First-principles data

Crystal; Space group; System; Theory; Remark; Result; experiment
BaCuBi; I41md; (110) surface, 5.0 Å film; DFT (LDA); doubtful: it includes the strain energy of another functional's geometry; surface energy per unit area 0.76 J m-2; -
orthorhombic La2Au4AgGa3; C222; In-for-Au substitution (In_Au) (site 2 of 3), 1 in 12; DFT-PBEsol; -; substitution energy 0.28 eV; -
CaAu2AgAl2; P-3m1; (11-20) surface, 8.9 Å film; r²SCAN+SOC; -; work function 4.18 eV; -
β-MoGe2; I4/mmm; Cd substituting for Ge, 25% Cd; DFT-PBEsol; -; electronic density of states near the Fermi level (within about 0.4 eV) 0.567 states/eV per atom; -
cubic MgNi2Sb; Fm-3m; Ge-for-Sb substitution (Ge_Sb), 1 in 8; DFT-r2SCAN; -; substitution energy -0.12 eV; -
triclinic In5AlPSb5; P1; neutral O interstitial defect (O_i), 36-atom cell; DFT-PBEsol; -; theoretical gap between the highest occupied and lowest unoccupied levels 0.000 eV; -
NbRhAl2; -; slab cut parallel to the (110) plane, about 8 Å thick (on the ordered crystal's own axes), with Co for the outermost Al; DFT-PBEsol; -; "avg. NN distance r_NN 2.432 Å; z_max − z_min of the atomic positions 6.144 Å; separation between a replacement atom and the closest atom in the rest of the thin film 2.383 Å"; -
monoclinic RuCo6Cu5; Pm; -; BEEF-vdW; -; "electronic density of states near the Fermi level (within about 0.4 eV) 0.981 states/eV per atom; spin polarisation near the Fermi level -53.91 %; largest single-site spin moment (m_max) 1.711 Bohr magnetons"; -
orthorhombic LaZn2GeN; Cmcm; -; AM05; -; electronic density of states near the Fermi level (within about 0.4 eV) 0.154 states/eV per atom; -
orthorhombic Zn2SeTe; Pmm2; -; DFT-HSE06; -; "theoretical width of the largest electronic gap close to E_F 1.766 eV; theoretical gap between the highest occupied and lowest unoccupied levels 1.766 eV"; ZnSe0.5Te0.5 (alloy, F-43m): band gap 2.3 eV
ScIrSn; P-62m; (10-10) surface, 19.5 Å film; vdW-DF-cx; -; electronic density of states near the Fermi level (within about 0.2 eV) 0.582 states/eV per atom; -
orthorhombic Cu2SiS3; Cmc2_1; -; DFT (LDA); -; theoretical energy band gap 1.26 eV; Cu2SiS3 (phase not stated): band gap 2.56 eV
SnAt2; -; ultrathin sheet; r²SCAN+rVV10; -; IP 5.60 eV; -
tetragonal Cs3RbTe2; P-4m2; Sb-for-Te substitution (Sb_Te), 1 in 8; r²SCAN+rVV10; -; "net magnetic moment of the simulation cell (spin only) 1 Bohr magnetons; largest single-site spin moment (m_max) 0.695 Bohr magnetons"; -
monoclinic SnPt2STe2Se3; Cm; -; HSE03; doubtful: it includes the strain energy of another functional's geometry; enthalpy of mixing ΔH_mix from the Cm end members SnPt2SSe5 and SnPt2STe5 -4.273 meV per atom; -
cubic NbIrCo4; F-43m; Ni-for-Co substitution (Ni_Co), 1 in 16; DFT-HSE06; doubtful: the run may have ended in a false, metastable or unconverged electronic or spin state; substitution energy -0.70 eV; -